DFT results

crystal & symmetry & system & experiment & functional & remark & result \\
\hline
LaAlRu & Imma & neutral antisite aluminum on the ruthenium sublattice (AlRu), (001) biaxial strain ε = +2.25% (indexed on the ordered crystal's axes), 24 atoms per cell, elemental reference states & - & revPBE & doubtful: it includes the strain energy of another functional's geometry & energy of formation 0.63 eV \\
TiSnS$_{3}$Se & P3m1 & - & - & PBE+D3(BJ) & - & lattice parameter a 3.555 Å; c lattice constant 11.54 Å \\
SiC(100) & Pmma & 4.5 Å slab & SiC (hexagonal, P63mc): mean surface energy 3 J/m² & r²SCAN & - & surface energy γ 1.92 J/m² \\
PdCdO$_{3}$(010) & Cc & 7.1 Å slab & - & PBE & - & calculated electronic band gap 0.00 eV \\
ZrTiO$_{4}$(100) & I$\bar{4}$m2 & 5.8 Å slab & - & PBEsol & - & ionization energy 6.69 eV \\
HfSi4C5 & I-4 & neutral C interstitial, 40-atom cell, from the pure elements & - & vdW-DF-cx & doubtful: it includes the strain energy of another functional's geometry & energy of formation 4.38 eV \\
Ba2BiTaO6 & C2/m & (010) surface, 12.2 Å film & - & PBE & - & ionization energy 5.23 eV \\
BaPd$_{2}$SbBi & Pmm2 & neutral bismuth self-interstitial ($\mathrm{Bi_{i}}$), 30-atom supercell, elemental reference states & - & PBEsol & doubtful: it includes the strain energy of another functional's geometry & energy of formation 1.45 eV \\
Ga$_{4}$PSb$_{3}$ & Amm2 & neutral phosphorus self-interstitial ($\mathrm{P_{i}}$), 32 atoms/cell & - & LAK & doubtful & cell spin magnetic moment 0.481 μ_B; largest on-site spin moment 0.100 μ_B \\
1T-HfSe2 & P-3m1 & - & - & LAK & doubtful: it includes the strain energy of another functional's geometry & E$_{f}$ -1.45 eV atom⁻¹ \\
ScInN2 & R-3m & (11-20) surface, 6.5 Å film & - & PBEsol & - & ionization energy 4.31 eV \\
GaF3 & R-3c & Co substituting for Ga, 1 in 8 & - & HSE06 & - & calculated energy of the lowest unoccupied state relative to the highest occupied state 0.000 eV; cell spin magnetic moment 4 μ_B; largest on-site spin moment 3.217 μ_B \\
TiSnSe$_{4}$ & P2/m & gallium at the tin position (GaSn), substitution level 1/4 & - & LDA & - & substitutional energy 0.08 eV \\
LaNiBN & P4/nmm & - & - & r²SCAN & - & DOS within ~0.2 eV of E$_{F}$ 0.381 states/eV per atom \\
Al$_{2}$O$_{3}$ & R$\bar{3}$ & - & - & r²SCAN & - & lattice parameter a 4.800 Å; c lattice constant 13.39 Å \\
AlGaNAs & Pmm2 & - & - & revPBE+D3(BJ) & - & cell volume per atom 15.9 Å³/atom \\